First-principles data

Crystal & Symmetry & Functional & ρλ product along the least favorable axis [×10⁻¹⁶ Ω m²] \\
\hline
TaNbSe & P4/nmm & r2SCAN+rVV10 & 30.0 \\
Ti$_{9}$Zn$_{2}$Ga & P4/mmm & r2SCAN meta-GGA & 19.3 \\
Ti2V2Ir & I4/mmm & r2SCAN meta-GGA & 33.5 \\
La$_{3}$Ni$_{2}$RhSn$_{3}$ & P-62m & r2SCAN meta-GGA & 39.3 \\